Sr3Sc2O5Cl2 in I4/mmm; r2SCAN+rVV10; density-of-states mass of the electrons 1.47 mₑ; electron mass in the lightest direction 0.56 mₑ; electrons' distance to the next band at their edge 0.23 eV; density-of-states mass of the holes 3.52 mₑ; hole mass in the lightest direction 1.21 mₑ; holes' distance to the next band at their edge 0.02 eV
Ruddlesden-Popper ZrBa$_2$S$_4$; r2SCAN; density-of-states mass of the electrons 0.97 mₑ; electron mass in the lightest direction 0.20 mₑ; electrons' distance to the next band at their edge 1.01 eV; density-of-states mass of the holes 2.17 mₑ; hole mass in the lightest direction 0.57 mₑ; hole mass in the heaviest direction 1.71 mₑ
monoclinic ZrLi$_2$O$_3$ in C2/c, #15; r2SCAN+rVV10; density-of-states mass of the electrons 0.92 mₑ; electron mass in the lightest direction 0.52 mₑ; electron mass in the heaviest direction 2.43 mₑ; electrons' distance to the next band at their edge 1.47 eV; density-of-states mass of the holes 2.93 mₑ; hole mass in the lightest direction 1.65 mₑ
Li4CuCl5 in I4/mmm; r2SCAN+rVV10; density-of-states mass of the electrons 0.73 mₑ; electron mass in the lightest direction 0.43 mₑ; electron mass in the heaviest direction 3.40 mₑ; electrons' distance to the next band at their edge 2.29 eV; density-of-states mass of the holes 2.66 mₑ; hole mass in the lightest direction 0.66 mₑ
PdCs$_2$I$_6$ in I4/mmm, #139; r2SCAN+rVV10; density-of-states mass of the electrons 0.37 mₑ; electron mass in the lightest direction 0.07 mₑ; electron mass in the heaviest direction 0.98 mₑ; electrons' distance to the next band at their edge 0.93 eV; density-of-states mass of the holes 3.18 mₑ; hole mass in the lightest direction 1.08 mₑ
Mn2Ga2S5 in P-3m1; r2SCAN; density-of-states mass of the electrons 0.28 mₑ; electron mass in the lightest direction 0.22 mₑ; electron mass in the heaviest direction 0.56 mₑ; electrons' distance to the next band at their edge 0.37 eV; density-of-states mass of the holes 1.82 mₑ; hole mass in the lightest direction 0.70 mₑ
BiMg$_2$I in R$\bar{3}$m, #166; r2SCAN+rVV10; density-of-states mass of the electrons 1.26 mₑ; electron mass in the lightest direction 0.28 mₑ; electron mass in the heaviest direction 0.66 mₑ; electrons' distance to the next band at their edge 0.46 eV; density-of-states mass of the holes 2.03 mₑ; hole mass in the lightest direction 0.49 mₑ
CrLiS$_2$ in P$\bar{3}$m1, #164; r2SCAN+rVV10; density-of-states mass of the electrons 3.20 mₑ; electron mass in the lightest direction 1.03 mₑ; electron mass in the heaviest direction 3.84 mₑ; electrons' distance to the next band at their edge 0.09 eV; density-of-states mass of the holes 3.88 mₑ; hole mass in the lightest direction 1.06 mₑ
HfSrN$_2$ in P4/nmm, #129; r2SCAN; density-of-states mass of the electrons 1.05 mₑ; electron mass in the lightest direction 0.24 mₑ; electrons' distance to the next band at their edge 0.74 eV; density-of-states mass of the holes 2.13 mₑ; hole mass in the lightest direction 0.48 mₑ; hole mass in the heaviest direction 10.23 mₑ
Li3PbSb3Te7 in R3; r2SCAN+rVV10; density-of-states mass of the electrons 1.47 mₑ; electron mass in the lightest direction 0.15 mₑ; electron mass in the heaviest direction 0.25 mₑ; electrons' distance to the next band at their edge 0.29 eV; density-of-states mass of the holes 1.14 mₑ; hole mass in the lightest direction 0.26 mₑ
ReLi$_3$O$_5$ in P$\bar{1}$, #2; r2SCAN; density-of-states mass of the electrons 5.08 mₑ; electron mass in the lightest direction 2.39 mₑ; electron mass in the heaviest direction 6.31 mₑ; electrons' distance to the next band at their edge 0.37 eV; density-of-states mass of the holes 11.98 mₑ; hole mass in the lightest direction 2.71 mₑ
ordered Cd$_{0.5}$Zn$_{0.5}$SiAs$_2$ in I$\bar{4}$, #82; r2SCAN+rVV10; density-of-states mass of the electrons 0.13 mₑ; electron mass in the lightest direction 0.13 mₑ; electron mass in the heaviest direction 0.18 mₑ; electrons' distance to the next band at their edge 0.15 eV; density-of-states mass of the holes 0.59 mₑ; hole mass in the lightest direction 0.36 mₑ
AlGeTe$_3$ in R$\bar{3}$, #148; r2SCAN+D4; density-of-states mass of the electrons 1.20 mₑ; electrons' least distance to the next band, among the states near their edge 0.08 eV; electron mass in the lightest direction 0.25 mₑ; electron mass in the heaviest direction 0.99 mₑ; electrons' distance to the next band at their edge 0.24 eV; density-of-states mass of the holes 2.91 mₑ
MnLiP in R$\bar{3}$m, #166; r2SCAN; density-of-states mass of the electrons 2.97 mₑ; electron mass in the lightest direction 1.02 mₑ; electron mass in the heaviest direction 2.69 mₑ; electrons' distance to the next band at their edge 0.43 eV; density-of-states mass of the holes 2.82 mₑ; hole mass in the lightest direction 1.21 mₑ
CdCs$_2$O$_2$ in I4/mmm, #139; r2SCAN+rVV10; density-of-states mass of the electrons 0.89 mₑ; electron mass in the lightest direction 0.38 mₑ; electron mass in the heaviest direction 1.53 mₑ; electrons' distance to the next band at their edge 1.89 eV; density-of-states mass of the holes 5.21 mₑ; hole mass in the lightest direction 1.89 mₑ
PdGeS$_3$ in C2/m, #12; r2SCAN+rVV10; density-of-states mass of the electrons 1.01 mₑ; electron mass in the lightest direction 0.35 mₑ; electron mass in the heaviest direction 2.18 mₑ; electrons' distance to the next band at their edge 0.30 eV; density-of-states mass of the holes 1.70 mₑ; hole mass in the lightest direction 1.02 mₑ